With HSE06, we obtain for hexagonal AgCuGa2O4 (P-6m2, no. 187) (-3.6% biaxial (0001) strain at constant perpendicular cell length) a calculated energy band gap of 1.93 eV.
Calculations on orthorhombic YScInN3 (Imm2, no. 44) ((001) in-plane biaxial strain of -0.5%) with r²SCAN yield an a-axis lattice constant of 3.310 angstrom, a b-axis lattice constant of 4.704 angstrom, a unit-cell parameter c of 9.920 angstrom, a density ρ of 6.250 g/cm3, an average nearest-neighbour interatomic distance of 2.298 angstrom and a shortest Y–neighbor distance in the first coordination shell of 2.355 angstrom.
Calculations on tetragonal CaCo2Si2 (I4/mmm, no. 139) with HSEsol yield a calculated energy band gap of 0.00 eV.
Calculations on Zr2GaC (R3m) with PET-MAD-S 1.6 (machine-learned potential) yield a bulk modulus B of 120 GPa.